Calculated properties

Task: estimate the DFT (LDA) result for hexagonal WMoS4 (space group P-6m2, #187) ((0001) in-plane biaxial strain of +1%).
Answer: hole mass (harmonic mean over directions) 0.631 m_e

Task: estimate the DFT (PBE) result for LaCuOS (space group P4/nmm) (+1.5% biaxial strain in the (110) plane, other dimensions held).
Answer: hole mass (harmonic mean over directions) 0.886 m_e, energy relative to the unstrained cell 3.891 meV/atom and mean in-plane stress, positive in tension 2.542 GPa

Task: estimate the DFT (r2SCAN) result for orthorhombic Mg7S6Se (space group Imm2, #44).
Answer: hole mass (harmonic mean over directions) 0.862 m_e

Q: What does DFT (PBE) give for bixbyite Y2O3 (remark: doubtful)?
A: The hole mass (harmonic mean over directions) is 4.631 m_e.

Task: estimate the DFT (LDA) result for monoclinic Sc2InAl3Mg3O12 (space group Cm, #8) (remark: doubtful).
Answer: hole mass (harmonic mean over directions) 2.332 m_e

Task: estimate the DFT (PBE) result for rhombohedral Cs4TlNbBr12 (space group R-3m, #166) (remark: doubtful).
Answer: hole mass (harmonic mean over directions) 1.688 m_e

Q: What does optB86b-vdW+U give for orthorhombic TaSbO5 (space group Cmcm, #63) (remark: doubtful)?
A: The hole mass (harmonic mean over directions) is 1.597 m_e.

Q: What does DFT (PBEsol) give for MgHgAl4O8 (space group F-43m)?
A: The hole mass (harmonic mean over directions) is 0.879 m_e.

Q: What does PW91 give for an atomically thin sheet of W2SSe3?
A: The hole mass (harmonic mean over directions) is 0.434 m_e.

Task: estimate the PBE+D4 result for Cd4SiS6 (space group Cc) (+3% shear strain between [010] and [001]).
Answer: hole mass (harmonic mean over directions) 1.470 m_e

Q: What does DFT (LDA) give for SbAlO3 (space group P4mm) (at 2 GPa)?
A: The hole mass (harmonic mean over directions) is 0.406 m_e.

Task: estimate the PW91 result for tetragonal PbCdF4 (space group P4/mmm, #123) (uniaxial strain ∥ [110]: +1.5%).
Answer: hole mass (harmonic mean over directions) 2.407 m_e

Q: What does DFT (r2SCAN) give for Sc2InGaO6 (space group P-6m2) (remark: doubtful)?
A: The hole mass (harmonic mean over directions) is 1.276 m_e.

Q: What does DFT (PBE) give for orthorhombic LuTaO4 (space group Cmmm, #65) (remark: doubtful)?
A: The hole mass (harmonic mean over directions) is 2.248 m_e.

Q: What does PBE+D3 give for hexagonal Li3Bi (space group P6_3/mmc, #194) (uniaxial strain ∥ [0001]: -2.4%)?
A: The hole mass (harmonic mean over directions) is 0.259 m_e.

Task: estimate the GLLB-SC result for orthorhombic Al4P2AsSb (space group Pmm2, #25) (under 1.5 GPa pressure).
Answer: hole mass (harmonic mean over directions) 0.388 m_e

Task: estimate the DFT (PBE) result for AlBNP (space group P3m1) (-3% biaxial strain in the (0001) plane, other dimensions held).
Answer: hole mass (harmonic mean over directions) 0.393 m_e, energy relative to the unstrained cell 31.29 meV/atom and mean in-plane stress, positive in tension -15.12 GPa

Task: estimate the GLLB-SC result for tetragonal Ca2PbSnF8 (space group P4mm, #99).
Answer: hole mass (harmonic mean over directions) 2.102 m_e

Task: estimate the DFT (r2SCAN) result for tetragonal K2Zn6O7 (space group P4_2/mnm, #136) ((001) in-plane biaxial strain of -2.4%) (remark: doubtful).
Answer: hole mass (harmonic mean over directions) 1.457 m_e

Task: estimate the DFT (PBE) result for monoclinic Cd3STe2 (space group Cm, #8) ((001) in-plane biaxial strain of -1.2%) (remark: doubtful: the gap is so narrow that the bands may be inverted).
Answer: hole mass (harmonic mean over directions) 0.127 m_e

Q: What does PBE+D3(BJ) give for beta-Si3N4 (space group P6_3/m, #176) ((11-20) in-plane biaxial strain of +1.5%)?
A: The hole mass (harmonic mean over directions) is 0.991 m_e, the energy relative to the unstrained cell is 6.608 meV/atom and the mean in-plane stress, positive in tension is 6.580 GPa.

Experimentally, TlBiS2 (R-3m) has a melting point of 740 °C.
Task: estimate the DFT (r2SCAN) result for TlBiS2 (space group R-3m).
Answer: hole mass (harmonic mean over directions) 0.242 m_e and melting point 1021 K

Q: What does DFT (r2SCAN) give for cubic RbPbBr3 (space group Pm-3m)?
A: The hole mass (harmonic mean over directions) is 0.174 m_e.

Task: estimate the WC result for cubic perovskite CaHfO3 (space group Pm-3m, #221) (under 4 GPa pressure) (remark: doubtful).
Answer: hole mass (harmonic mean over directions) 1.253 m_e